PBEsol on HSE06 geometries predicts that arsenic at a substitutional site next to zinc at a substitutional site (As(Si)–Zn(Si)) in Si-I (charge +1, spin 1, about C3v symmetry, nucleus: Si with 4 Si at 2.35 to 2.37 Å, 3.86 Å from the atom with the most spin, mean of 6 alike) (remark: the ground state is unsure; probably depends on the cell's size; the isotropic part lacks core polarization) has a ²⁹Si isotropic hyperfine coupling constant of -1.44 MHz and a ²⁹Si anisotropic hyperfine parameter b (with A∥ = a + 2b) of -1.68 MHz.

DD-PBE0 on HSE06 geometries predicts that substitutional copper on the silicon site (Cu(Si)) in alpha-quartz SiO2 (charge -2, spin 1/2, about C2 symmetry, nucleus: Si with 4 O at 1.56 to 1.65 Å, 3.12 Å from the atom with the most spin, mean of 2 alike) (remark: the isotropic part lacks core polarization) has a ²⁹Si isotropic hyperfine coupling constant of -2.85 MHz and a ²⁹Si anisotropic hyperfine parameter b (with A∥ = a + 2b) of -0.55 MHz.

DD-PBE0 on HSE06 geometries gives substitutional copper on the silicon site (Cu(Si)) in orthorhombic Si2N2O in Cmc21 (charge -2, spin 1/2, about C1 symmetry, nucleus: Si with 1 O at 1.57 Å and 3 N at 1.74 to 1.75 Å, 3.02 Å from the atom with the most spin) (remark: the isotropic part lacks core polarization) a ²⁹Si isotropic hyperfine coupling constant of -8.63 MHz and a ²⁹Si anisotropic hyperfine parameter b (with A∥ = a + 2b) of -1.24 MHz.

DD-PBE0 on HSE06 geometries predicts that substitutional magnesium on the silicon site next to interstitial hydrogen (Mg(Si)–H(i)) in 4H-SiC (4H polytype, charge 0, spin 1/2, on the quasi-cubic site of Si, about C1 symmetry, nucleus: Si with 4 C at 1.85 to 1.89 Å, 1.85 Å from the atom with the most spin, the lower in isotropic coupling's size of 2 such) (remark: the isotropic part lacks core polarization) has a ²⁹Si isotropic hyperfine coupling constant of 21.7 MHz and a ²⁹Si anisotropic hyperfine parameter b (with A∥ = a + 2b) of -0.22 MHz.

PBEsol on HSE06 geometries gives B on Ge's site next to interstitial H in zinc-blende SiGe in F-43m (an ordered alloy, charge -1, spin 1/2, about C3v symmetry, nucleus: Si with 4 Ge at 2.40 Å, 8.09 Å from the atom with the most spin, mean of 3 alike) (remark: this charge is never the stable one; probably depends on the cell's size; the isotropic part lacks core polarization) a ²⁹Si isotropic hyperfine coupling constant of -16.7 MHz and a ²⁹Si anisotropic hyperfine parameter b (with A∥ = a + 2b) of -0.59 MHz.

HSE06 gives interstitial C in beta-Si3N4 in P63/m (charge 0, spin 1, about Cs symmetry, nucleus: Si with 3 N at 1.71 to 1.74 Å and 1 C at 1.86 Å, 2.35 Å from the atom with the most spin) (remark: the isotropic part lacks core polarization) a ²⁹Si isotropic hyperfine coupling constant of -41.8 MHz and a ²⁹Si anisotropic hyperfine parameter b (with A∥ = a + 2b) of -3.68 MHz.